## Ti$_2$Nb$_3$N$_5$(110) slab (I4/mmm), 6.5 Å film
BEEF-vdW results
DOS within ~0.2 eV of E$_F$: 0.620 states/eV per atom

## GdCu2In (Fm-3m), (110) surface, 9.3 Å film
r2SCAN results
DOS within ~0.2 eV of E$_F$: 0.566 states/eV per atom
spin polarisation in the vicinity of the Fermi level: -1.83 %
largest on-site spin moment: 6.895 μ_B

## Cs$_2$TcF$_6$(11-20) slab (P-3m1), 12.4 Å film
vdW-DF3-opt2 results
remark: doubtful: the average over energy may be far from the value at the Fermi level itself, and can even change the other way
DOS within ~0.2 eV of E$_F$: 1.827 states/eV per atom

## ordered Sn$_{0.5}$Si$_2$Ge$_{1.5}$C(100) slab (Imm2), 5.2 Å film
r2SCAN results
DOS within ~0.2 eV of E$_F$: 0.332 states/eV per atom